First-principles data

DD-RSH-CAM run on monoclinic Ca2Mg2P3 (space group C2/m, no. 12) finished: offset of the lowest direct gap above the band gap calculated with DD-RSH-CAM = 0.13 eV